Computed values

Mg2HgTe3 (Cc) | G0W0 from r²SCAN (with r²SCAN's spin-orbit coupling added) | computed minimum direct band gap (G0W0+SOC): 2.21 eV | smallest vertical gap minus band gap by single-shot GW including spin-orbit effects: 0.00 eV
SnNb2(CP3O12)(PO4)3 (R3, #146) | G0W0 from r²SCAN (with r²SCAN's spin-orbit coupling added) | computed minimum direct band gap (G0W0+SOC): 5.18 eV | smallest vertical gap minus band gap by single-shot GW including spin-orbit effects: 0.03 eV
triclinic CaGe2O5 | G0W0 from r²SCAN (with r²SCAN's spin-orbit coupling added) | computed minimum direct band gap (G0W0+SOC): 5.51 eV | smallest vertical gap minus band gap by single-shot GW including spin-orbit effects: 0.04 eV
CdAlSbTe (R3m, #160) | G0W0 from r²SCAN (with r²SCAN's spin-orbit coupling added) | computed minimum direct band gap (G0W0+SOC): 1.74 eV | smallest vertical gap minus band gap by single-shot GW including spin-orbit effects: 0.00 eV
Zn2GeSe4 (I-42m, #121) | G0W0 from r²SCAN (with r²SCAN's spin-orbit coupling added) | computed minimum direct band gap (G0W0+SOC): 2.76 eV | smallest vertical gap minus band gap by single-shot GW including spin-orbit effects: 0.00 eV
LaWN3 (C2/c) | G0W0 from r²SCAN (with r²SCAN's spin-orbit coupling added) | computed minimum direct band gap (G0W0+SOC): 3.62 eV | smallest vertical gap minus band gap by single-shot GW including spin-orbit effects: 0.05 eV
calcium zirconate (R3c, #161) | G0W0 from r²SCAN (with r²SCAN's spin-orbit coupling added) | computed minimum direct band gap (G0W0+SOC): 6.79 eV | smallest vertical gap minus band gap by single-shot GW including spin-orbit effects: 0.10 eV
CaPb3Se4 (Cmmm, #65) | G0W0 from r²SCAN (with r²SCAN's spin-orbit coupling added) | computed minimum direct band gap (G0W0+SOC): 0.57 eV | smallest vertical gap minus band gap by single-shot GW including spin-orbit effects: 0.00 eV
potassium strontium vanadate (Pnma, #62) | G0W0 from r²SCAN (with r²SCAN's spin-orbit coupling added) | computed minimum direct band gap (G0W0+SOC): 6.63 eV | smallest vertical gap minus band gap by single-shot GW including spin-orbit effects: 0.00 eV
Cd5Te4S (P3m1) | G0W0 from r²SCAN (with r²SCAN's spin-orbit coupling added) | computed minimum direct band gap (G0W0+SOC): 0.98 eV | smallest vertical gap minus band gap by single-shot GW including spin-orbit effects: 0.00 eV
Ba3Sc2O5Te (P4/mmm, #123) | G0W0 from r²SCAN (with r²SCAN's spin-orbit coupling added) | computed minimum direct band gap (G0W0+SOC): 3.20 eV | smallest vertical gap minus band gap by single-shot GW including spin-orbit effects: 0.00 eV
La3BiO6 (R-3, #148) | G0W0 from r²SCAN (with r²SCAN's spin-orbit coupling added) | computed minimum direct band gap (G0W0+SOC): 4.20 eV | smallest vertical gap minus band gap by single-shot GW including spin-orbit effects: 0.06 eV
lanthanum calcium oxyborate (Cm, #8) | G0W0 from r²SCAN (with r²SCAN's spin-orbit coupling added) | computed minimum direct band gap (G0W0+SOC): 7.19 eV | smallest vertical gap minus band gap by single-shot GW including spin-orbit effects: 0.00 eV
kesterite Ag2ZnSiSe4 | G0W0 from r²SCAN (with r²SCAN's spin-orbit coupling added) | computed minimum direct band gap (G0W0+SOC): 2.08 eV | smallest vertical gap minus band gap by single-shot GW including spin-orbit effects: 0.00 eV
BiScSe3 (Pnma, #62) | G0W0 from r²SCAN (with r²SCAN's spin-orbit coupling added) | computed minimum direct band gap (G0W0+SOC): 1.54 eV | smallest vertical gap minus band gap by single-shot GW including spin-orbit effects: 0.06 eV
low-cristobalite gallium phosphate | G0W0 from r²SCAN (with r²SCAN's spin-orbit coupling added) | computed minimum direct band gap (G0W0+SOC): 8.38 eV | smallest vertical gap minus band gap by single-shot GW including spin-orbit effects: 0.00 eV